Calculated properties

1. a-InGaZnO4, Zn atom (bonded to 5 O; 3.25 Å from the defect) at an O vacancy (charge 0; the missing O was bonded to 2 In, 1 Ga and 1 Zn; nearest metals In at 1.9 Å, Zn at 2.0 Å, Ga at 2.0 Å, In at 2.1 Å and Zn at 3.3 Å): LAK on r2SCAN geometries (remark: such values missed their lab check; a learned potential made the glass) QCC C_Q for Zn-67 18.1 MHz